Simulation summary

Task: estimate the transition-state theory on r2SCAN+rVV10 result for the reaction O-H* + MoOF4 → O-MoOF3* + HF at a full inhibitor layer of acetic acid (bound by AcOH + OH* → C2H3O2* + H2O; 3.4 per nm²), less one molecule per cell, on a-SiO₂ with an OH site density of 4.1 sites/nm² (1.45 nm² cell, gas at 10 Pa) (remark: not checked against measurements; one patch of a glass that a learned potential made; the slab has a lower form; with estimated vibrations).
Answer: lg(r_net / s⁻¹) per site, competing pathways excluded, T = 250 °C -0.9, lg(r_net / s⁻¹) per site, competing pathways excluded, T = 400 °C -0.9 and lg(r_net / s⁻¹) per site, competing pathways excluded, T = 550 °C -0.8

Q: What does transition-state theory on HSE06-D3(BJ)//r2SCAN+rVV10 give for the reaction Zr(NMe2)4 → Zr(NMe2)3* + NMe2* (Zr(NMe2)4 = tetrakis(dimethylamido)zirconium) at a full inhibitor layer of acetic acid (bound by AcOH + OH* → C2H3O2* + H2O; 4.5 per nm²), less one molecule per cell, on hydroxylated monoclinic ZrO2(-111), with 4.5 bridging OH per nm² (1.33 nm² cell, gas at 10 Pa) (remark: not checked against measurements; from a constrained structure, not a true saddle; in the adsorbed product the ligand only bridges to the surface; the product can fall back, so it assumes a further step that takes 1 s; with estimated vibrations)?
A: The lg(r_net / s⁻¹) per site, competing pathways excluded, T = 150 °C is -18.9, the lg(r_net / s⁻¹) per site, competing pathways excluded, T = 250 °C is -19.4 and the lg(r_net / s⁻¹) per site, competing pathways excluded, T = 350 °C is -19.7.

Task: estimate the transition-state theory on r2SCAN+rVV10 result for the reaction [C2H5S]* + Hf(NMe2)4 → NMe2* + [C2H5S]Hf(NMe2)3 (Hf(NMe2)4 = tetrakis(dimethylamido)hafnium) at a full inhibitor layer of diethyl sulfide (bound by Et2S → C2H5S* + C2H5*; 2.5 per nm²) on bare Ru(0001) (1.57 nm² cell, gas at 10 Pa) (remark: not checked against measurements; no saddle was found; the products lie above the transition state; with estimated vibrations).
Answer: lg(r_net / s⁻¹) per site, competing pathways excluded, T = 150 °C -21.8, lg(r_net / s⁻¹) per site, competing pathways excluded, T = 250 °C -17.1 and lg(r_net / s⁻¹) per site, competing pathways excluded, T = 350 °C -13.9

Q: What does transition-state theory on ωB97M-V//r2SCAN+rVV10 give for the reaction N-H* + SiH3(NiPr2) → N-SiH3* + HNiPr2 (SiH3(NiPr2) = (diisopropylamino)silane) on amorphous Si₃N₄ with 4.3×10¹⁴ cm⁻² NH₂ and 4.3×10¹⁴ cm⁻² NH (1.16 nm² cell, gas at 10 Pa) (remark: r2SCAN+rVV10 missed its lab check on sticking probabilities; a lower path may exist; its edge-sharing tetrahedra may be unusually reactive; one patch of a glass that a learned potential made; the slab has a lower form)?
A: The lg(r_net / s⁻¹) per site, competing pathways excluded, T = 150 °C is -8.9, the lg(r_net / s⁻¹) per site, competing pathways excluded, T = 250 °C is -7.6, the lg(r_net / s⁻¹) per site, competing pathways excluded, T = 350 °C is -6.7 and the lg(r_net / s⁻¹) per site, competing pathways excluded, T = 450 °C is -6.1.

Q: What does transition-state theory on optB88-vdW//r2SCAN+rVV10 give for the reaction [S]* + Mo(NtBu)2(NMe2)2 → NMe2* + [S]Mo(NtBu)2(NMe2)* (Mo(NtBu)2(NMe2)2 = bis(tert-butylimido)bis(dimethylamido)molybdenum) at a full inhibitor layer of butanethiol (bound by BuSH → C4H9* + S* + ½ H2; 2.7 per nm²) on bare W(110) (1.48 nm² cell, gas at 10 Pa) (remark: not checked against measurements; an unconfirmed saddle; the product can fall back, so it assumes a further step that takes 1 s; the separated products may be too high; with estimated vibrations)?
A: The lg(r_net / s⁻¹) per site, competing pathways excluded, T = 150 °C is -20.0, the lg(r_net / s⁻¹) per site, competing pathways excluded, T = 250 °C is -20.0 and the lg(r_net / s⁻¹) per site, competing pathways excluded, T = 350 °C is -19.9.

Task: estimate the transition-state theory on rev-vdW-DF2//r2SCAN+rVV10 result for the reaction SiH3(NiPr2) → C6H16NSi* + H* (by C-H scission; SiH3(NiPr2) = (diisopropylamino)silane) at a full inhibitor layer of butanethiol (bound by BuSH → C4H9S* + ½ H2; 6.1 per nm²), less one molecule per cell, on bare copper(111) (1.48 nm² cell, gas at 10 Pa) (remark: not checked against measurements; a by-product's leaving isn't counted; assumes that the H is carried off; other bonds change too; with estimated vibrations).
Answer: lg(r_net / s⁻¹) per site, competing pathways excluded, T = 150 °C -30.2, lg(r_net / s⁻¹) per site, competing pathways excluded, T = 250 °C -24.7 and lg(r_net / s⁻¹) per site, competing pathways excluded, T = 350 °C -20.9

Task: estimate the transition-state theory on HSE06-D3(BJ)//r2SCAN+rVV10 result for the reaction O-H* + HfCp(NMe2)3 → O-Hf(NMe2)3* + CpH (HfCp(NMe2)3 = (cyclopentadienyl)tris(dimethylamido)hafnium) on amorphous Si2N2O with 1.7 NH2, 3.4 OH and 3.4 NH per nm² (1.18 nm² cell, gas at 10 Pa) (remark: r2SCAN+rVV10 missed its lab check on sticking probabilities; its edge-sharing tetrahedra may be unusually reactive; one patch of a glass that a learned potential made; the slab has a lower form; with estimated vibrations).
Answer: lg(r_net / s⁻¹) per site, competing pathways excluded, T = 150 °C -2.6, lg(r_net / s⁻¹) per site, competing pathways excluded, T = 250 °C -2.7, lg(r_net / s⁻¹) per site, competing pathways excluded, T = 350 °C -2.7 and lg(r_net / s⁻¹) per site, competing pathways excluded, T = 450 °C -2.7

Q: What does transition-state theory on r2SCAN+rVV10 give for the reaction MoO2Cl2 → MoO2Cl* + Cl* at a full inhibitor layer of aniline (bound by aniline → aniline*; 0.9 per nm²) on a-Al₂O₃ (F coverage: 7.2 nm⁻²) (1.11 nm² cell, gas at 10 Pa) (remark: not checked against measurements; from a constrained structure, not a true saddle; in the adsorbed product the ligand only bridges to the surface; one patch of a glass that a learned potential made; the constraint may raise the top; the product can fall back, so it assumes a further step that takes 1 s; the slab has a lower form; with estimated vibrations)?
A: The lg(r_net / s⁻¹) per site, competing pathways excluded, T = 250 °C is -7.1, the lg(r_net / s⁻¹) per site, competing pathways excluded, T = 400 °C is -8.5 and the lg(r_net / s⁻¹) per site, competing pathways excluded, T = 550 °C is -9.3.

Q: What does transition-state theory on HSE06-D3(BJ)//r2SCAN+rVV10 give for the reaction Si-H* + Ru(tmm)(CO)3 → Si-Ru(CO)3(tmm·H)* (Ru(tmm)(CO)3 = tricarbonyl(trimethylenemethane)ruthenium) on Si(100)-(2×1), with one H on each dimer atom (1.18 nm² cell, gas at 10 Pa) (remark: r2SCAN+rVV10 missed its lab check on sticking probabilities; from a constrained structure, not a true saddle; the product can fall back, so it assumes a further step that takes 1 s; with estimated vibrations)?
A: The lg(r_net / s⁻¹) per site, competing pathways excluded, T = 150 °C is -12.5, the lg(r_net / s⁻¹) per site, competing pathways excluded, T = 250 °C is -9.9, the lg(r_net / s⁻¹) per site, competing pathways excluded, T = 350 °C is -8.3 and the lg(r_net / s⁻¹) per site, competing pathways excluded, T = 450 °C is -8.2.

Q: What does transition-state theory on r2SCAN+rVV10 give for the reaction GaCl3 → GaCl2* + Cl* at a full inhibitor layer of aniline (bound by aniline → C6H6N* + ½ H2; 2.6 per nm²) on bare molybdenum(110) (1.54 nm² cell, gas at 10 Pa) (remark: not checked against measurements; from a constrained structure, not a true saddle; the inhibitors move aside, over an unknown barrier; the product can fall back, so it assumes a further step that takes 1 s; with estimated vibrations)?
A: The lg(r_net / s⁻¹) per site, competing pathways excluded, T = 150 °C is -6.0, the lg(r_net / s⁻¹) per site, competing pathways excluded, T = 250 °C is -4.9 and the lg(r_net / s⁻¹) per site, competing pathways excluded, T = 350 °C is -5.3.

Q: What does transition-state theory on rev-vdW-DF2//r2SCAN+rVV10 give for the reaction O-H* + Hf(MeCp)2Me(OMe) → O-Hf(MeCp)2(OMe)* + CH4 (Hf(MeCp)2Me(OMe) = methoxo(methyl)bis(methylcyclopentadienyl)hafnium) at a full inhibitor layer of (dimethylamino)trimethylsilane (bound by SiMe3(NMe2) + H* → SiC3H9* + C2H7N; 2.5 per nm²) on a-HfO₂ with an OH site density of 6.7 sites/nm² (1.19 nm² cell, gas at 10 Pa) (remark: not checked against measurements; a spectator ligand has slipped on or left its metal; a surface atom is drawn up, over an unknown barrier; one patch of a glass that a learned potential made; with estimated vibrations)?
A: The lg(r_net / s⁻¹) per site, competing pathways excluded, T = 150 °C is -27.9, the lg(r_net / s⁻¹) per site, competing pathways excluded, T = 250 °C is -23.5 and the lg(r_net / s⁻¹) per site, competing pathways excluded, T = 350 °C is -20.5.

Task: estimate the transition-state theory on rev-vdW-DF2//r2SCAN+rVV10 result for the reaction Ru(tmm)(CO)3 → Ru(tmm)(CO)2* + CO* (Ru(tmm)(CO)3 = tricarbonyl(trimethylenemethane)ruthenium) at a full inhibitor layer of aniline (bound by aniline → C6H6N* + H*; 4.5 per nm²) on clean (001) surface of C54-type TiSi₂ (1.57 nm² cell, gas at 10 Pa) (remark: not checked against measurements; from a constrained structure, not a true saddle; the final products' energy is unknown; the inhibitors move aside, over an unknown barrier; the slab has a lower form; with estimated vibrations).
Answer: lg(r_net / s⁻¹) per site, competing pathways excluded, T = 150 °C -53.4, lg(r_net / s⁻¹) per site, competing pathways excluded, T = 250 °C -43.6 and lg(r_net / s⁻¹) per site, competing pathways excluded, T = 350 °C -37.0

Q: What does transition-state theory on rev-vdW-DF2//r2SCAN+rVV10 give for the reaction O-H* + Si(nPr)(OMe)3 → O-Si(nPr)(OMe)2* + MeOH (Si(nPr)(OMe)3 = trimethoxy(propyl)silane) on a-Ta₂O₅ with an OH site density of 4.7 sites/nm² (1.27 nm² cell, gas at 10 Pa) (remark: this method missed its lab check on sticking probabilities; one patch of a glass that a learned potential made; other bonds change too; the saddle may be that of another motion; the slab has a lower form)?
A: The lg(r_net / s⁻¹) per site, competing pathways excluded, T = 150 °C is -0.9, the lg(r_net / s⁻¹) per site, competing pathways excluded, T = 250 °C is -1.6, the lg(r_net / s⁻¹) per site, competing pathways excluded, T = 350 °C is -2.1 and the lg(r_net / s⁻¹) per site, competing pathways excluded, T = 450 °C is -2.4.

Q: What does transition-state theory on optB88-vdW//r2SCAN+rVV10 give for the reaction O-H* + HfCl4 → O-HfCl3* + HCl at a full inhibitor layer of ethanol (bound by EtOH + OH* → C2H5O* + H2O; 5.6 per nm²), less one molecule per cell, on Cu₂O(100) surface bearing 5.6 bridging OH groups per nm², representing the native oxide of copper (1.43 nm² cell, gas at 10 Pa) (remark: not checked against measurements; with estimated vibrations)?
A: The lg(r_net / s⁻¹) per site, competing pathways excluded, T = 150 °C is 0.9, the lg(r_net / s⁻¹) per site, competing pathways excluded, T = 250 °C is 0.6 and the lg(r_net / s⁻¹) per site, competing pathways excluded, T = 350 °C is 0.5.

Task: estimate the transition-state theory on r2SCAN+rVV10 result for the reaction Ru(tmm)(CO)3 → C7H5O3Ru* + H* (by C-H scission; Ru(tmm)(CO)3 = tricarbonyl(trimethylenemethane)ruthenium) at a full inhibitor layer of aniline (bound by aniline → C6H6N* + ½ H2; 2.0 per nm²) on bare cobalt(0001) (1.47 nm² cell, gas at 10 Pa) (remark: not checked against measurements; from a constrained structure, not a true saddle; the inhibitors move aside, over an unknown barrier; the top may be a constrained point on the way into the layer; with estimated vibrations).
Answer: lg(r_net / s⁻¹) per site, competing pathways excluded, T = 150 °C -3.2, lg(r_net / s⁻¹) per site, competing pathways excluded, T = 250 °C -2.9 and lg(r_net / s⁻¹) per site, competing pathways excluded, T = 350 °C -2.7

Task: estimate the transition-state theory on rev-vdW-DF2//r2SCAN+rVV10 result for the reaction MoCl5 → MoCl4* + Cl* at a full inhibitor layer of hexanethiol (bound by HexSH → C6H13S* + ½ H2; 5.6 per nm²), less one molecule per cell, on bare TiN(100) surface (1.78 nm² cell, gas at 10 Pa) (remark: not checked against measurements; from a constrained structure, not a true saddle; other bonds change too; the adsorbed precursor is ionized, so this holds only at about one per cell; the inhibitors move aside, over an unknown barrier; the top may be a constrained point on the way into the layer; with estimated vibrations).
Answer: lg(r_net / s⁻¹) per site, competing pathways excluded, T = 250 °C 0.5, lg(r_net / s⁻¹) per site, competing pathways excluded, T = 400 °C 0.2 and lg(r_net / s⁻¹) per site, competing pathways excluded, T = 550 °C 0.0